Within an optimally tuned hybrid (PBE-based, with a spin-orbit correction), Ba2HfSnO6 in Fm-3m is found to have an offset of the lowest direct gap above the band gap, calculated with the optimally tuned hybrid of 0.00 eV.
Within an optimally tuned hybrid (PBE-based, with a spin-orbit correction), CsAuO2 in Cmcm is found to have an offset of the lowest direct gap above the band gap, calculated with the optimally tuned hybrid of 0.36 eV.
Within an optimally tuned hybrid (PBE-based, with a spin-orbit correction), CsPaO3 in Pm-3m is found to have an offset of the lowest direct gap above the band gap, calculated with the optimally tuned hybrid of 0.42 eV.
rock-salt calcia was studied in an optimally tuned hybrid (PBE-based), where its offset of the lowest direct gap above the band gap, calculated with the optimally tuned hybrid equals 0.44 eV, its tuned short-range Fock exchange fraction α equals 28.0 % and its Wannier function spread (tuning orbital) equals 1.15 Å².
CsLu2F7 in Cmmm was studied in an optimally tuned hybrid (PBE-based, with a spin-orbit correction), where its offset of the lowest direct gap above the band gap, calculated with the optimally tuned hybrid equals 0.00 eV.
orthorhombic perovskite yttrium orthoscandate was studied in an optimally tuned hybrid (PBE-based, with a spin-orbit correction), where its offset of the lowest direct gap above the band gap, calculated with the optimally tuned hybrid equals 0.00 eV.
Within an optimally tuned hybrid (PBE-based), lithium calcium hexafluoroaluminate (LiCaAlF6) in P312 is found to have an offset of the lowest direct gap above the band gap, calculated with the optimally tuned hybrid of 0.12 eV, a tuned short-range Fock exchange fraction α of 47.8 % and a Wannier function spread (tuning orbital) of 0.56 Å².
K2CuAuCl6 in P21/c was studied in an optimally tuned hybrid (PBE-based, with a spin-orbit correction), where its offset of the lowest direct gap above the band gap, calculated with the optimally tuned hybrid equals 0.07 eV.
SiBPO6 in C2 was studied in an optimally tuned hybrid (PBE-based), where its offset of the lowest direct gap above the band gap, calculated with the optimally tuned hybrid equals 0.16 eV, its tuned short-range Fock exchange fraction α equals 38.9 % and its Wannier function spread (tuning orbital) equals 1.19 Å².
silver pertechnetate (AgTcO4) in I-42m was studied in an optimally tuned hybrid (PBE-based, with a spin-orbit correction), where its offset of the lowest direct gap above the band gap, calculated with the optimally tuned hybrid equals 0.00 eV.
Within an optimally tuned hybrid (PBE-based, with a spin-orbit correction), SrSiTeO6 in P312 is found to have an offset of the lowest direct gap above the band gap, calculated with the optimally tuned hybrid of 0.17 eV.
Within an optimally tuned hybrid (PBE-based, with a spin-orbit correction), Hg3SnF6 in C2/m is found to have an offset of the lowest direct gap above the band gap, calculated with the optimally tuned hybrid of 0.42 eV.
Within an optimally tuned hybrid (PBE-based, with a spin-orbit correction), ordered In0.75Ga0.25P in P-43m is found to have an offset of the lowest direct gap above the band gap, calculated with the optimally tuned hybrid of 0.00 eV.
Within an optimally tuned hybrid (PBE-based, with a spin-orbit correction), RbPF6 in P63mc is found to have an offset of the lowest direct gap above the band gap, calculated with the optimally tuned hybrid of 0.00 eV.
rock-salt muriate of potash in Fm-3m was studied in an optimally tuned hybrid (PBE-based), where its offset of the lowest direct gap above the band gap, calculated with the optimally tuned hybrid equals 0.00 eV, its tuned short-range Fock exchange fraction α equals 51.5 % and its Wannier function spread (tuning orbital) equals 1.44 Å².